Computed values

Crystal, Space group, System, Method, Remark, Result
bare monoclinic ZrO2(-111), -, "ordered monolayer of the phosphonic acid C18H39O3P (R-PO(OH)2 → RPO3H* + H*, R = octadecyl, H* on a surface anion), 2.25 molecules per nm², 1 per cell", rev-vdW-DF2, "this kind of calculation missed its lab check; such changes were mostly too negative; protons moved, so the layer isn't quite the equation's product", "change in work function on coating (the step in the vacuum level, with no band bending) -1.08 eV"
an O vacancy near the interface of amorphous Al2O3 on amorphous In3GaZn2O8, -, "1.3 Å into the amorphous Al2O3 from interface 1, total charge +2, reaction: H in the O vacancy + H on a nearby anion → the vacancy + H2", HISS, one path at one site in one model; an end point may not be fully relaxed; may include a change elsewhere in the stack; not checked against measurements, reverse barrier 0.45 eV
substitutional fluorine impurity (F_O) in amorphous InGaZnO4 prepared by melt quenching at 3 K/ps, -, "O site, original bond lengths Zn–O 1.96 Å, Ga–O 2.02 Å, In–O 2.19 and 2.26 Å, EF at the CBM, referenced to ½F2 and ½O2", DD-PBE0, a learned potential made the glass; not checked against measurements; one site in one model, formation energy (charge +1) -0.25 eV; formation energy (charge -1) 0.18 eV
gas-phase reaction Nb(OH)5 → Nb(OH)4 + OH, -, -, a collision-limit estimate on ωB97M(2)//PBE0-D3(BJ), not checked against measurements, log10 of an upper bound on the high-pressure rate constant in s⁻¹ (200 °C) -27.5; log10 of an upper bound on the high-pressure rate constant in s⁻¹ (300 °C) -19.5; log10 of an upper bound on the high-pressure rate constant in s⁻¹ (400 °C) -13.9
"fluorinated beta-Ga2O3(010), 11.6 F/nm²", -, "ligand transfer F* + Zn(C2H5)2 → C2H5* + ZnF(C2H5), which hands C2H5 to a top Ga atom (originally bonded to 3 F and 2 O), surface unit cell of 1.37 nm²", HSE06-D3(BJ)//r2SCAN+rVV10, "not checked against measurements; the product has a lower form; the surface is metastable, as it has a lower form", reaction energy (from the separated reactants to the separated products) 0.35 eV; desorption energy of the gaseous product 2.30 eV
a shorted capacitor of monoclinic (P21/c) HfO2 (001) between Ti-ended TiN(111) electrodes, -, "8 cation planes thick, clamped to the polar phase's lattice, twofold axis a along the polar phase's long axis, rock-salt TiN strained to fit the film, abrupt single-domain model", r2SCAN+rVV10, the same calculation in HSE06 missed its lab check, electron barrier (mean of both interfaces) 0.58 eV; hole barrier (mean of both interfaces) 4.00 eV
an O vacancy in a stack of amorphous Al2O3 between TiN(001) electrodes, -, "3.8 Å from the electrode's outer plane at interface 1, in the amorphous Al2O3, at a site bonded to 3 Al, 8.6×10¹³ per cm²", DFT-r2SCAN, one site in one model; includes a wider rearrangement of the stack; another form of the defect shifts it differently; only its sign was checked against measurements, shift of the electron barrier (positive if the effective work function rises) 1.07 eV
platinum (110) surface, No. 225, "15.3 Å slab model cleaved along a stepped path, 2.79 Å by 7.88 Å cell, Pt atom 1.10 Å deeper than the atom nearest the vacuum", DFT-r2SCAN, "a lower, probably false magnetic state was set aside", Bader charge 0.00 e; shortest Pt-Pt distance 2.681 Å
amorphous 4:1:1 indium-gallium-zinc oxide, -, "In atom (bonded to 5 O at 2.05 to 2.23 Å), non-defective cell, melt-quench realization 3", HSE06 on r2SCAN geometries, "such values missed their lab check, which had only other elements; a learned potential made the glass; the sign means little, as η is near 1", quadrupole coupling C_Q of ¹¹⁵In 218 MHz
a-SiCN:H with 21 at.% H (modeled as Si46N32C26H28), -, "one He atom, at the diffusion bottleneck of one supercell, ring containing 9 Si, 4 C and 5 N, centred 1.49 Å from the nearest atom of the undistorted network, closest approach He···H 1.72 Å", transition-state theory on r2SCAN+rVV10, not checked against measurements; the glass is a bond-switching model; uncertain by an order of magnitude or more; a real film may be far more permeable, "log10 of the permeability in mol/(m s Pa) (that cell's, dilute gas, 25 °C) -24.6; log10 of the permeability in mol/(m s Pa) (that cell's, dilute gas, 200 °C) -20.4; log10 of the permeability in mol/(m s Pa) (that cell's, dilute gas, 400 °C) -18.3"
amorphous In-Ga-Zn oxide (In:Ga:Zn = 3:2:1), -, "H atom (neighbours In at 1.74 Å (which has 5 O), In at 2.00 Å (6 O); nearest O at 2.13 and 2.57 Å) at interstitial H (charge -1; as H on metal; nearest metals In at 1.7 Å, In at 2.0 Å, Ga at 2.6 Å, Ga at 2.7 Å and Ga at 3.5 Å)", LAK on r2SCAN geometries, "such values missed their lab check, which had only other elements; a learned potential made the glass; usually not the lowest form at this charge", quadrupole coupling C_Q of ²H 0.068 MHz; field-gradient asymmetry η 0.34
gaseous ReS2, -, name: rhenium disulfide, ωB97X-D3(BJ), -, Hirshfeld charge on the Re atom 0.35 e; Hirshfeld charge on each S atom -0.17 e; Hirshfeld spin population on the Re atom 2.81; Hirshfeld spin population on each S atom 0.10